Calculated properties

Hf4Te3Se (I4mm) was studied in rev-vdW-DF2 (remark: doubtful: it includes the strain energy of another functional's geometry), where its HfTe–HfSe mixing energy (P4/nmm endmembers as reference) equals 14.93 meV atom⁻¹.
Within RPA@r2SCAN, Hf4TeSe3 (I4mm) is found to have a HfTe–HfSe mixing energy (P4/nmm endmembers as reference) of 10.74 meV atom⁻¹.